Calculated properties

1L-MoSi₂N₄/1L-WSTe was studied in r2SCAN+rVV10, where its areal binding energy equals 19.56 meV/Å^2, its vertical distance between the layers equals 3.574 Å and its interface dipole energy equals -0.129 eV.
the cubic Ag₃PO₄(110)/monoclinic As₂S₃(010) heterojunction was studied in r2SCAN+rVV10 with HSE06 band edges, where its valence-band edge of Ag₃PO₄ above that of As₂S₃ equals 0.75 eV and its conduction-band edge of Ag₃PO₄ above that of As₂S₃ equals -0.19 eV.
Within r2SCAN+rVV10, P-3m1 PtSe2(0001) on P-4m2 AlInAs2(100) [zincblende (110)] is found to have a shortest nearest-neighbour distance across the interface of 3.21 Å and an interface dipole potential of 0.18 eV.
Within r2SCAN meta-GGA, a CrB contact to diamond(110) is found to have an interfacial energy γ of 4.56 J/m2.
Within r2SCAN meta-GGA, CdIr/amorphous HfSiO₄ (remark: a learned potential made the glass) is found to have a vacuum WF of the gate electrode with the dielectric removed of 3.857 eV and an unrelaxed W_ad of 0.636 J/m2.
Within r2SCAN+rVV10 with HSE06 band edges, the cubic Cs₂TeCl₆(110)/trigonal Ge₃N₄(101̄0) heterojunction is found to have a valence-band edge of Cs₂TeCl₆ above that of Ge₃N₄ of -0.77 eV and a conduction-band edge of Cs₂TeCl₆ above that of Ge₃N₄ of -1.41 eV.
an Ir contact to β-Ga₂O₃(010) was studied in r2SCAN meta-GGA, where its interfacial energy γ equals 2.86 J/m2.
Within r2SCAN meta-GGA, PdSi on Si(111), with segregated O is found to have an interfacial energy γ of -0.48 J/m2.
Within r2SCAN+rVV10, rhombohedral B(101̄1) with a cubic SmRh(111) overlayer is found to have a shortest nearest-neighbour distance across the interface of 2.21 Å and an interface dipole potential of -0.66 eV.
Within r2SCAN+rVV10, orthorhombic Ir₃Si₄(100) with a W(111) [Im3̄m] overlayer is found to have an ideal work of separation (W_sep) of 4.79 J/m2, a shortest nearest-neighbour distance across the interface of 2.43 Å and a contact potential of -0.45 eV.
the trigonal SiO₂(101̄0)/cubic Sr₃BiN(110) heterojunction was studied in r2SCAN+rVV10 with HSE06 band edges, where its valence-band edge of SiO₂ above that of Sr₃BiN equals -4.83 eV and its conduction-band edge of SiO₂ above that of Sr₃BiN equals 2.31 eV.
Within r2SCAN+rVV10, P63/mmc Ru(0001) on R3m InGaZnO4(11-20) is found to have a shortest nearest-neighbour distance across the interface of 2.11 Å and an interface dipole potential of 0.86 eV.